DFT (PBEsol) run on Si4GeC3 [P-43m], neutral Si vacancy, 32-atom cell finished: mean radial displacement of the defect's first coordination shell (positive outward) = -0.424 angstrom, largest atomic shift in the host crystal = 1.745 angstrom
DFT (PBE) run on Ta6InPb [Pm-3], neutral Pb vacancy, 32-atom cell finished: mean radial displacement of the defect's first coordination shell (positive outward) = -0.146 angstrom, largest atomic shift in the host crystal = 0.160 angstrom
DFT (PBE) run on monoclinic Ge5STe4 [Cm, no. 8], neutral Te monovacancy (site 4 of 4), supercell of 30 atoms finished: mean radial displacement of the defect's first coordination shell (positive outward) = -0.124 angstrom, largest atomic shift in the host crystal = 0.826 angstrom
DFT (PBE) run on MgZnO2 [Pmn21], neutral Mg vacancy, under +0.8% of biaxial strain in the (001) plane ({0001} on the underlying hexagonal axes), 32-atom cell finished: mean radial displacement of the defect's first coordination shell (positive outward) = 0.279 angstrom, largest atomic shift in the host crystal = 0.448 angstrom
DFT (PBEsol) run on LaYO3 [P3m1], neutral Y-on-La antisite, under +2% of biaxial strain in the (0001) plane, 30-atom cell finished: mean radial displacement of the defect's first coordination shell (positive outward) = -0.121 angstrom, largest atomic shift in the host crystal = 0.248 angstrom
DFT-LDA run on tetragonal NbRu2Al [P4/mmm, no. 123], neutral Ru monovacancy, supercell of 32 atoms finished: mean radial displacement of the defect's first coordination shell (positive outward) = -0.035 angstrom, largest atomic shift in the host crystal = 0.097 angstrom
DFT (PBE) run on MoSi2-type AlAu2 [I4/mmm, no. 139], neutral Al monovacancy, supercell of 27 atoms finished: mean radial displacement of the defect's first coordination shell (positive outward) = -0.061 angstrom, largest atomic shift in the host crystal = 0.089 angstrom
r2SCAN meta-GGA run on chalcopyrite LiInTe2, neutral Li monovacancy, supercell of 32 atoms finished: mean radial displacement of the defect's first coordination shell (positive outward) = -0.141 angstrom, largest atomic shift in the host crystal = 0.150 angstrom